Calculated properties

Within r²SCAN, monoclinic N3Y4 (31-1) (space group C2/m) is found to have a work function of 2.36 eV.
Within r2SCAN+rVV10, rhombohedral Bi3In3S8 (0001) (space group R-3m) is found to have a work function of 4.85 eV.
Within r²SCAN, trigonal Al2CHf4N (10-10) (space group P-3m1) is found to have a work function of 3.85 eV.
monoclinic As23Ir8Ru (010) (space group Pm) was studied in r²SCAN, where its work function equals 4.84 eV.
D022 Pd3Tl (112) was studied in r²SCAN, where its work function equals 4.67 eV.
trigonal SnTe5 (01-12) (space group P-3m1) was studied in r2SCAN+rVV10, where its work function equals 5.08 eV.
C54 titanium digermanide (131) (space group Fddd) was studied in r²SCAN, where its work function equals 4.31 eV.
tetragonal B2Co5GaSc2 (111) (space group P4/mbm) (ISPIN = 1) was studied in PBEsol, where its work function equals 3.91 eV.
Within r2SCAN+rVV10, rhombohedral C2TaTi (10-14) (space group R-3m) is found to have a work function of 3.82 eV.
Within r²SCAN, hexagonal Ga3LaNi2 (11-20) (space group P6/mmm) (ISPIN = 1) is found to have a work function of 3.95 eV.
The (10-12) surface of Nb2FeCo3 (space group P63/mmc) was studied in r²SCAN, where its work function equals 4.17 eV.
Within r²SCAN, rhombohedral Mo2TaTi2 (10-11) (space group R-3m) is found to have a work function of 3.52 eV.
Within r²SCAN, orthorhombic Hf3N5Th (132) (space group Cmcm) is found to have a work function of 1.97 eV.
orthorhombic BNZr4 (101) (space group Imma) was studied in r²SCAN, where its work function equals 4.20 eV.
hexagonal GeHoMg (10-10) (space group P-62m) was studied in r²SCAN, where its work function equals 3.11 eV.
Within r2SCAN+rVV10, orthorhombic BiGaLaSb (150) (space group C222_1) is found to have a work function of 3.80 eV.
Within r²SCAN, tetragonal Si4TaZr5 (110) (space group P4/m) is found to have a work function of 4.00 eV.
orthorhombic Au4La2Pd3 (001) (space group Cmcm) was studied in r²SCAN, where its work function equals 4.25 eV.
tetragonal CuMn2Pd6 (001) (space group P4_2/mnm) was studied in r²SCAN, where its work function equals 4.63 eV.
tetragonal Au2InMg7 (116) (space group I4/mmm) was studied in r²SCAN, where its work function equals 3.81 eV.
Within r²SCAN, orthorhombic CSbTi3 (011) (space group Cmcm) is found to have a work function of 3.70 eV.
The (100) surface of Ni2SnP (space group Pnma) (no spin) was studied in r²SCAN, where its work function equals 4.53 eV.
The (010) surface of MnFeAl4 (space group Cmmm) was studied in r²SCAN, where its work function equals 3.19 eV.
hexagonal Lu5Pb3 (10-12) (space group P6_3/mcm) was studied in r²SCAN, where its work function equals 3.71 eV.